Calculated properties

mBEEF gives the (001) surface plane of ScZnIn₂ (Cmcm) (12.4 Å film) an electron work function of 4.07 eV.